{"compound": "Ni₂AgAl₃", "space_group": "P4/mmm, #123", "system": "(110) surface, 10.2 Å slab", "method": "DFT (r2SCAN)", "surface energy [J m-2]": 1.48}
{"compound": "USiSe", "space_group": "I4/mmm, #139", "method": "DFT (PBEsol)", "near-Fermi-level density of states (DOS, window half-width ≈ 0.2 eV) [states/eV per atom]": 1.591, "spin polarisation near the Fermi level [%]": 65.90, "max. atomic spin moment ms [Bohr magnetons]": 1.381}
{"compound": "GaAlAsSb", "space_group": "Pmm2", "system": "(010) surface, 6.3 Å film", "method": "r2SCAN+D4+SOC", "remark": "doubtful: it includes the strain energy of another functional's geometry", "surface energy [J m-2]": 0.81}
{"compound": "K₂Na₂CuPdS₄", "space_group": "Cm, #8", "method": "PBEsol+DMFT", "largest lasting magnetic moment of any d shell in the paramagnetic regime [Bohr magnetons]": 0.068, "largest instantaneous d-electron local moment [Bohr magnetons]": 0.790, "effective mass enhancement": 1.042}
{"compound": "TiNb₂Ga₃", "space_group": "P2/m, #10", "method": "DFT (PBEsol)", "near-Fermi-level density of states (DOS, window half-width ≈ 0.4 eV) [states/eV per atom]": 0.484}
{"compound": "BaZnGa", "space_group": "P6₃/mmc, #194", "system": "(112̄0) surface, 6.5 Å slab", "method": "DFT (r2SCAN)", "surface energy [J m-2]": 0.69}
{"compound": "PdAuIn", "space_group": "R3̄m, #166", "system": "(112̄0) surface, 4.4 Å slab", "method": "MS-B86bl", "work function Φ [eV]": 4.29}
{"compound": "CaMg4Ir", "space_group": "Pmma", "system": "neutral Ir vacancy, 24-atom cell, from the pure elements", "method": "mBEEF", "remark": "doubtful: it includes the strain energy of another functional's geometry", "defect formation energy [eV]": 1.79}
{"compound": "Ag2V2TiS6", "space_group": "C2/m", "method": "OFR2", "remark": "doubtful: it includes the strain energy of another functional's geometry", "formation energy from the elements [eV atom⁻¹]": -0.90}
{"compound": "BaMnZnSe₃", "space_group": "Cmcm, #63", "system": "point defect Sb_Se (6-fold site), site fraction 1/18", "method": "PBEsol+DMFT", "remark": "not the ground state", "largest lasting magnetic moment of any d shell in the paramagnetic regime [Bohr magnetons]": 4.830, "largest instantaneous d-electron local moment [Bohr magnetons]": 4.847}
{"compound": "IrPTe", "space_group": "Pca2₁, #29", "system": "(010) surface, 12.1 Å slab", "method": "hybrid DFT (HSE06)", "ionisation energy [eV]": 5.38}
{"compound": "Ti2Au2C", "space_group": "R-3m", "method": "BEEF-vdW", "remark": "doubtful: it includes the strain energy of another functional's geometry", "formation energy from the elements [eV atom⁻¹]": -0.55}
{"compound": "BaTiS₄", "space_group": "C2/c, #15", "system": "(001) surface, 8.3 Å slab", "method": "HISS", "ionisation energy [eV]": 6.07}
{"compound": "Cu₂CdSiS₂Se₂", "space_group": "C2, #5", "system": "point defect Ga_Cd, site fraction 1/4", "method": "hybrid DFT (HSE06)", "remark": "doubtful", "total spin magnetic moment of the cell [Bohr magnetons]": 0.500, "max. atomic spin moment ms [Bohr magnetons]": 0.144}
{"compound": "Na₂PdH₄", "space_group": "I4/mmm, #139", "method": "DFT (r2SCAN)", "calculated width of the largest electronic gap close to EF [eV]": 2.531, "calculated electronic gap between occupied and empty levels [eV]": 2.531}
{"compound": "La₂GaAl₇", "space_group": "P4mm, #99", "system": "neutral point defect V_Al (site 3 of 5), 30-atom supercell", "method": "DFT (r2SCAN)", "average outward displacement of the defect's nearest neighbors [Å]": -0.206, "largest displacement of a host atom [Å]": 0.240}
{"compound": "SrOsO₃", "space_group": "C2/m, #12", "system": "(001) surface, 8.2 Å slab", "method": "hybrid DFT (HSE06)", "ionisation energy [eV]": 4.92}
{"compound": "In₃P₂As", "space_group": "P6₃mc, #186", "system": "(101̄0) surface, 10.9 Å slab", "method": "DFT (r2SCAN)", "nearest-neighbor distance averaged over all atoms [Å]": 2.541, "film thickness measured between the outermost atomic centers [Å]": 9.309, "minimum distance between any two atoms [Å]": 2.448}
{"compound": "CoNi₂Al₄", "space_group": "C2/m, #12", "system": "(100) surface, 8.8 Å slab", "method": "DFT (r2SCAN)", "surface energy [J m-2]": 1.66}
{"compound": "Li2Ba2SbBi", "space_group": "P-6m2", "system": "Ni substituting for Li (next to 3 Bi), 1 in 8", "method": "BEEF-vdW", "remark": "doubtful: the moment doesn't fit the electron count, so bands are partly filled on this k-mesh", "total spin magnetic moment of the cell [Bohr magnetons]": 0.778, "max. atomic spin moment ms [Bohr magnetons]": 0.474}
{"compound": "NbIr₂", "space_group": "I4₁/amd, #141", "system": "(101) surface, 7.7 Å slab", "method": "N12", "remark": "doubtful: it includes the strain energy of another functional's geometry", "surface energy [J m-2]": 3.24}
{"compound": "BaSrSO", "space_group": "I-4m2", "method": "DFT (LDA)", "conduction-band effective mass [m_e]": 0.44}
{"compound": "BaIrIn₂", "space_group": "R3m, #160", "system": "(112̄0) surface, 9.3 Å slab", "method": "DFT (r2SCAN)", "surface energy [J m-2]": 0.75}
{"compound": "HfSnPtSe6", "space_group": "Cm", "system": "neutral Se vacancy (next to 1 Hf and 2 Sn), 27-atom cell, from the pure elements", "method": "r2SCAN+rVV10", "defect formation energy [eV]": 2.05}